DFT results

crystal; symmetry; case; functional; remark; result
AgGaTeS; Cc; -; DFT-r2SCAN; -; formation energy from the elements -0.46 eV atom⁻¹
TiMoC2; P63/mmc; spin-orbit: if heavy; DFT-r2SCAN; -; r2SCAN resistivity of a square wire of width 8 nm at 300 K, including any spin-orbit correction 101.9 uOhm cm
CuBe2BS4; I-42m; -; r2SCAN+rVV10, under hydrostatic pressure; -; B (hydrostatic compression) 111 GPa
NpB4 (neptunium tetraboride); P4/mbm; wavelength: 350, thickness: 10; DFT-r2SCAN; -; "CIELAB b* 4; CIE 1976 a,b chroma 4; solar absorptivity of a planar surface 52 %; luminous transmittance in daylight (10 nm film) 32 %; photon-energy span of the hyperbolic band 0.00 eV; reflectance contrast between polarisations at 350 nm 2 points"
LuAu2ScS4 (1 1 0); Pmc21; -; DFT-r2SCAN; -; surface formation energy 0.50 J m-2
NaLiYScSeS3; R3m; -; DFT-r2SCAN; -; formation energy from the elements -2.02 eV atom⁻¹
YBi2Te4; R-3m; -; rev-vdW-DF2; -; mean atomic volume 34.5 A^3/atom
V4P7; P-4m2; -; DFT-r2SCAN; the magnetic order is undecided; "site magnetic moment (max.) 0.85 μB; magnetic polarization J 0.00 T; Fermi-level spin polarization magnitude 0.00 %; ferromagnetic stabilization energy relative to the lowest competing magnetic order 0.0 meV per magnetic atom"
V2N (divanadium nitride); P42/mnm; -; r2SCAN, for the best-conducting or the mean polarisation; above a zero of ε1 at 0.89 eV that is too damped to count; ħω_p of the lowest plasmon (most conductive polarisation or polarisation average) 13.90 eV
ordered Hf0.5Ti0.5O2; C2/c; -; DFT-r2SCAN; -; "high-frequency relative permittivity 5.44; lowest optical phonon frequency at Γ 122 cm-1; highest zone-centre vibrational frequency including the LO shift 834 cm-1"
Ge2SiAs3; C2/m; -; TASK; -; theoretical band gap 1.17 eV
TlSn4 (10-11); R-3m; -; DFT-r2SCAN; -; surface formation energy 0.36 J m-2